Calculated properties

1. polar orthorhombic (Pca21) Hf0.5Zr0.5O2 with Sr on 6.25% of the cation sites and compensating vacancies on 3.12% of the O sites, (001) film at +2% biaxial strain, one quasi-random Hf15Zr15Sr2O62 cell, uniform polarization reversal with oxygen crossing the cation planes, through Pbcm: r2SCAN+rVV10 volume per cation site (at the transition state) 34.09 Å³, theoretical band gap (at the transition state) 3.79 eV
2. Cu-Al compound Cu2Al3 in P-3m1, trigonal, freestanding [0001]-oriented nanowire, 1.09 nm in diameter,, 32 atoms per repeat, as Al19Cu13: PBEsol on rescaled r2SCAN geometries density of states at the Fermi level 0.298 states/(eV atom)
3. Ga2O3 in the amorphous state, Ga atom (bonded to 4 O at 1.81 to 1.92 Å) (the lower in coupling of 2 such), defect-free, quenched sample 8: r2SCAN with semicore states (remark: such values missed their lab check; a learned potential made the glass; the sign means little, as η is near 1) quadrupole coupling C_Q of ⁷¹Ga -19.8 MHz
4. Σ7(321)[-111] symmetric tilt GB of CsCl-type RuAl with P replacing Al, 1.0 solute atoms per nm²: GGA-PBEsol (remark: not checked against measurements) segregation energy from the same sort of site in bulk RuAl (negative if bound) (most stable site) -0.54 eV
5. amorphous SiO2 with 4.1 F per nm², etch step (*O)2SiF2 + H2O(g) → (*O)SiF2(OH) + *OH (H2O breaking the Si-O back bond; once the site has reacted with 1 HF), at the Si that starts bonded to F at 1.56, F at 1.57, O at 1.60 and O at 1.60 Å, whose 1.60 Å bond breaks, 1.45 nm² cell: HSE06-D3(BJ)//r2SCAN+rVV10 with a CCSD(T) cluster correction (remark: not checked against measurements; one patch of a glass that a learned potential made; one site of one small amorphous model; the surface is metastable, as it has a lower form) adsorption energy before reaction (negative if bound) -0.40 eV, reaction energy (from the separated reactants to the product) -0.30 eV
6. amorphous indium gallium zinc oxide with an atomic ratio of In:Ga:Zn = 4:2:3, Ga atom (bonded to 4 O; 3.80 Å from the defect) at an O vacancy holding one H (charge -1; as H on metal; the missing O was bonded to 1 In, 1 Ga and 2 Zn; nearest metals Ga at 1.7 Å, Zn at 1.9 Å, Zn at 1.9 Å, In at 2.6 Å and Ga at 3.2 Å): r2SCAN meta-GGA (remark: such values missed their lab check; a learned potential made the glass; metals trap two of the electrons, and in HSE06 such forms are almost never as stable as charge +1) quadrupole coupling C_Q of ⁷¹Ga 17.6 MHz, field-gradient asymmetry η 0.54
7. the gas-phase dissociative electron attachment e⁻ + Co(CO)2(NO)(thf) → Co(CO)(NO)(thf)⁻ (as loosely held pieces) + CO, thf: tetrahydrofuran: ωB97M-V//ωB97X-D3(BJ) (remark: not checked against measurements; spin-contaminated) thermochemical threshold energy at 0 K 0.15 eV
8. amorphous In-Zn mixed oxide with a molar In-to-Zn ratio of 1:2, O atom (bonded to 1 In and 3 Zn; 2.92 Å from the defect) at interstitial H (charge -1; as a hydroxyl; nearest metals Zn at 2.5 Å, Zn at 2.5 Å, In at 2.7 Å, In at 2.9 Å and Zn at 3.0 Å): LAK on r2SCAN geometries (remark: such values missed their lab check; a learned potential made the glass; it may ionize in a larger cell; metals trap two of the electrons, and in HSE06 such forms are almost never as stable as charge +1; includes a lasting rearrangement of the glass) quadrupole coupling C_Q of ¹⁷O 2.98 MHz
9. monoclinic HfO2 in P21/c, C on O's site next to La on Hf's site, charge -2, spin 1/2, on the O site with 4 Hf at a mean 2.20 Å, about C1 symmetry, nucleus: O with 4 Hf at 2.09 to 2.34 Å, 2.65 Å from the atom with the most spin: r2SCAN on HSE06 geometries (remark: the sign means little, as η is near 1) quadrupole coupling eQVzz/h of ¹⁷O -0.89 MHz
10. TiN(111), with a full layer of NH in the places of the next N, reaction N-H* + Ta(NMe2)5 → N-Ta(NMe2)4* + HNMe2 (first ligand exchange), 0.93 nm² cell: rev-vdW-DF2//r2SCAN+rVV10 (remark: r2SCAN+rVV10 missed its lab check on barriers; crowded by its periodic images; includes a rearrangement after desorption; the path was followed in a higher electronic state) overall barrier (largest rise from any state to a later one, desorption included) 2.02 eV
11. amorphous indium gallium zinc oxide with an atomic ratio of In:Ga:Zn = 1:3:2, H atom (of a hydroxyl; nearest O at 0.981 and 1.82 Å; its O has Ga at 1.83 Å (which has 4 O), Zn at 1.92 Å (4 O)) at interstitial H (charge +1; as a hydroxyl; nearest metals Ga at 2.4 Å, Zn at 2.6 Å, Ga at 2.7 Å, Ga at 2.9 Å and Zn at 3.0 Å): HSE06 on r2SCAN geometries (remark: such values missed their lab check, which had only other elements; a learned potential made the glass) quadrupole coupling C_Q of ²H 0.241 MHz, field-gradient asymmetry η 0.09
12. W_n cluster (n = 2) on Si(100)-(2×1) precovered with one NH2 + H pair per dimer, all NH2 on a single side of the dimer row, lowest form found, including any reaction with the surface: r2SCAN+rVV10 (remark: may include a change of the surface itself; an atom lies within the surface; the lowest form lies wholly beneath the top layer; it reacts with the surface, and a lower structure may well be missing) shortest distance to a surface N atom 2.49 Å